First-principles data

oxygen vacancy with 2 incorporated fluorine atoms near the interface of amorphous HfO₂ on amorphous In₃GaZn₂O₈ (0.1 Å deep in a-HfO₂, measured from interface 1) was studied in DFT-r2SCAN (remark: one site in one model; shallow levels aren't counted), where its q for E_VBM ≤ EF ≤ E_CBM in a-In₃GaZn₂O₈ equals 0.00 e.

Within DFT-HSE06, a-Al₂O₃/a-In₃GaZn₂O₈ interface with a nearby oxygen vacancy (site with 1 Ga, 2 In and 1 Zn neighbors in amorphous In₃GaZn₂O₈, 3.9 Å away from interface 1) (remark: one site in one model; shallow levels aren't counted; the defect moves or rebonds away from this site; a lower structure may be missing) is found to have a q for E_VBM ≤ EF ≤ E_CBM in a-In₃GaZn₂O₈ of 2 e.